Simulation summary

At the rev-vdW-DF2 level, adsorbed AlBr<sub>2</sub>Cl on the Al-terminated ZrAl<sub>3</sub>(110) slab in the D0₂₃ structure shows a ΔE<sub>ZPE</sub>,ads of 0 eV, a sum of net atomic Bader charges over the adsorbate of -1.27 e, a ΔΦ upon adsorption (1 adsorbate per 1.47 nm²) of 0.36 eV and a highest harmonic vibrational frequency of the adsorbate of 322 cm⁻¹.